Simulation summary

r²SCAN + SOC + Boltzmann transport with a constant mean free path run on palladium mercury arsenide (Pd5HgAs) (space group P4/mmm, #123), r2SCAN structure (remark: the same calculation in r2SCAN missed its lab check) finished: apparent carrier concentration from the magnitude of the mean Hall coefficient at 295 K = 4.02 ×10²² cm⁻³, Hall-effect mobility at 295 K per nm of carrier mean free path = 1.12 cm²/Vs
RPBE//r²SCAN+rVV10 run on clean AlN(11-20), reaction GaCl(g) → GaCl* (adsorption of a growth species), 1.07 nm² cell (remark: not checked against measurements) finished: adsorption energy (negative if bound) = -1.20 eV
ωB97M-V/SMD//B3LYP-D4 run on Si–O bond cleavage in the low-k organosilicate cluster model Si(OSiH3)2(CH3)–OSiH3 by two HF molecules in aqueous solution, 3 further explicit waters, etchant at 1 mol/L, its parts already together, direct path with no adduct (remark: this method missed its lab check) finished: in vacuo electronic energy contribution to the free energy of activation at 25 °C = 48.2 kJ mol⁻¹, solvation part of ΔG_act (continuum model, T = 25 °C) = -39.2 kJ mol⁻¹, vibrational zero-point term in the activation Gibbs energy at T = 25 °C = 3.0 kJ mol⁻¹, ΔH‡_thermal (25 °C, excl. ZPE) = -4.2 kJ mol⁻¹, −TΔS‡ at 25 °C = 67.6 kJ mol⁻¹
DFT-r2SCAN run on wurtzite GaN, H_i, in its lowest form at each charge (remark: not checked against measurements) finished: lowest principal value of the force dipole tensor at defect charge q = +1, Fermi level at the top of the valence band (positive when it dilates the crystal) = 8.3 eV, intermediate principal value of the force dipole tensor (elastic dipole, positive for dilation of the crystal) in the +1 charge state, E_F at the valence band top = 8.3 eV, most positive principal value of the elastic dipole tensor for charge state +1, Fermi level pinned at the VBM (positive for an expansive defect) = 9.6 eV